Crystal; System; Method; Average nearest-neighbor distance [Å]; Separation of the outermost nuclei along the surface normal [Å]; Shortest W–X distance (X in the first shell) [Å]; Largest W–ligand distance in the first coordination shell [Å]
NbW2S6; nanosheet, -2% in-plane biaxial strain; DFT-PBEsol; 2.395; 3.182; 2.386; 2.396